Calculated properties

AlN (F-43m) (-1% uniaxial strain along [110]) was studied in GW (G₀W₀@HSE06), where its calculated energy band gap equals 5.29 eV. As measured, unstrained AlN (zincblende, F-43m) has a band gap of 5.4 eV (0 K).
Within HSE, CsRb$_{5}$Au$_{2}$Br$_{4}$ (C2/m) (biaxially strained by -1.5% in the (001) plane) is found to have a calculated energy band gap of 3.77 eV.
Within HSE, In$_{2}$Ga$_{3}$P$_{4}$Sb (R3m) (biaxially strained by -1.6% in the (0001) plane) is found to have a calculated energy band gap of 0.38 eV.
Within HSE, Na6OS2 (P-3m1) is found to have a calculated energy band gap of 2.98 eV.
Within HSE, Hf$_{5}$CN$_{4}$ (I4/m) (under an applied pressure of 6 GPa) is found to have a calculated energy band gap of 0.00 eV.
Ni$_{3}$In$_{2}$Ge (P6/mmm) (biaxially strained by -2.4% in the (11-20) plane) was studied in HSE, where its calculated energy band gap equals 0.00 eV.
Within HSE, Ba$_{4}$Cu$_{3}$Au (P-6m2) is found to have a calculated energy band gap of 0.00 eV.
CdMg$_{4}$O$_{5}$ (I-4m2) was studied in HSE, where its calculated energy band gap equals 3.34 eV.
AuPt2Zn (I-4m2) was studied in LDA, where its calculated energy band gap equals 0.00 eV.
Within HSE, Mg$_{2}$Y$_{3}$Sn (P-3m1) is found to have a calculated energy band gap of 0.00 eV.
Within HSE, ZnBi$_{2}$F$_{8}$ (C2/m) is found to have a calculated energy band gap of 6.20 eV.
AuHg$_{2}$InTe$_{4}$ (I-42m) was studied in HSE, where its calculated energy band gap equals 0.00 eV.
Within LDA, L12 Ni$_{3}$Fe (-3% axial strain in the [110] direction) is found to have a calculated energy band gap of 0.00 eV.
Within DD-RSH-CAM, BaSrH$_{2}$N$_{2}$ (Amm2) is found to have a calculated energy band gap of 2.89 eV.
Sn2PbSi (P-6m2) was studied in mBEEF, where its calculated energy band gap equals 0.00 eV.
Mg3Cd3Se2Te4 (P3m1) was studied in GW (G₀W₀@r2SCAN), where its calculated energy band gap equals 2.05 eV.
Within r²SCAN, Hf$_{2}$InC (R3m) is found to have a calculated energy band gap of 0.00 eV. In experiments on Hf2InC (211 MAX phase, P63/mmc), the band gap is 0 eV (a metal, no gap).
AuCuGa2O4 (P-6m2) (at 4 GPa) was studied in TASK, where its calculated energy band gap equals 1.20 eV.
V$_{4}$Cr (I4/m) was studied in PBEsol+SOC, where its calculated energy band gap equals 0.00 eV.
In$_{4}$B$_{2}$As$_{3}$Sb$_{3}$ (P3m1) (at the lattice parameters of Ga$_{4}$B$_{2}$As$_{3}$Sb$_{3}$) was studied in optB88-vdW, where its calculated energy band gap equals 0.00 eV.
TiNbGe2Si2 (C2) was studied in HSE, where its calculated energy band gap equals 0.00 eV.
Within WC, CuSiAsS (R3m) (remark: doubtful: the gap is so narrow that the bands may be crossed or inverted) is found to have a calculated energy band gap of 0.14 eV.
Within HISS, In$_{2}$CO (I-42d) is found to have a calculated energy band gap of 1.34 eV.
V$_{2}$MoO$_{8}$ (Cmm2) (biaxially strained by +2% in the (001) plane, cell otherwise fixed) was studied in LDA, where its calculated energy band gap equals 0.37 eV.